Simulation summary

When the (110) rock-salt barium telluride surface in Fm-3m (4.9 Å film) is calculated with HSEsol, the CBM depth below vacuum is 1.90 eV. As measured, BaTe (cubic, Fm-3m) has an electron affinity of 1.43 eV (298 K).
We ran SCAN on the (100) ordered Rb0.5Na0.5LiO surface in Pmn21 (5.2 Å film) (remark: doubtful: it includes the strain energy of another functional's geometry) and found that its surface energy σ is 0.49 J/m².
When a neutral In vacancy defect (VIn) (site 6 of 6) in In6P5Sb in P1 (36-atom cell) is calculated with DFT (PBEsol), the mean radial displacement of the defect's first coordination shell (positive outward) is -0.293 Å and the largest displacement magnitude among host-lattice atoms is 0.344 Å.
When a neutral La vacancy in LaFeSi in P4/nmm (24-atom cell) is calculated with r2SCAN meta-GGA, the mean density of states in a window of roughly ±0.4 eV centred on EF is 0.772 states/eV per atom.
We ran DFT (PBE) on a neutral Bi vacancy defect (VBi) in NiAs-type platinum monobismuthide (48-atom cell, Bi-rich) (remark: doubtful: it includes the strain energy of another functional's geometry) and found that its ΔEf is 1.44 eV.
We ran PBE+D3(BJ) on ordered Cs2Na0.5Li0.5GaCl6 in R3m (remark: doubtful: it includes the strain energy of another functional's geometry) and found that its formation enthalpy is -1.80 eV/atom.
When Al2NiCo in P21 is calculated with MEAM (force field), the volume per atom is 12.5 Å³/atom.
When a neutral O vacancy defect (VO) (site 1 of 2) in barium peroxide in Pnma (24-atom cell, O-rich) is calculated with r2SCAN+rVV10, the ΔEf is 0.79 eV.
We ran r2SCAN meta-GGA on the (10-10) surface of SiC in P63/mmc (12.4 Å film) and found that its work function Φ is 6.11 eV. When SiC (phase not stated) is measured, the work function is 3.5 eV (effective Richardson value, thermionic emission).
We ran DFT-LDA on Bi2In2Ni3 in C2/m and found that its mean density of states in a window of roughly ±0.2 eV centred on EF is 0.517 states/eV per atom.
When ordered LiTa0.5Nb0.5S3 in R3 is calculated with DFT-LDA, the computed largest gap near EF is 0.907 eV and the computed HOMO-LUMO gap is 0.907 eV.
We ran revTPSS on a neutral S interstitial in TaWS3Te in P3m1 (24-atom cell, from the pure elements) (remark: doubtful: it includes the strain energy of another functional's geometry) and found that its ΔEf is 3.47 eV.